{"formula": "Ti3TcRh2", "sg": "P4/mmm", "xc": "r²SCAN", "volume per atom [Å^3/atom]": 14.7}
{"formula": "Mg3Rh4Sn", "sg": "R-3m", "xc": "r²SCAN", "volume per atom [Å^3/atom]": 15.1}